Calculated properties

When perovskite YGaO3 (space group Pnma) is calculated with r²SCAN, the conduction-band effective mass is 0.47 m_e.
When a freestanding sheet of HfS₆SnTi (space group #8) (1-layer-thick film) is calculated with r²SCAN, the conduction-band effective mass is 0.59 m_e.
We ran GGA-PBEsol on LiCdInSe3 (space group Cm) and found that its conduction-band effective mass is 0.14 m_e.
We ran mTASK on As₄CaIn₂Sr₂ (space group #12) and found that its conduction-band effective mass is 0.29 m_e.